First-principles data

## interstitial H in amorphous In-W-O with an In/W atomic ratio of 14/1, sample-averaged, EF = CBM, ½H2 reference
HISS results
remark: a learned potential made the glass; not checked against measurements; single trapped electrons weren't searched, and may be lower in hybrids
E_form (q = +1, most stable site): -1.21 eV
energy of formation at the most favourable site (charge -1, only the hydride included at -1): 0.48 eV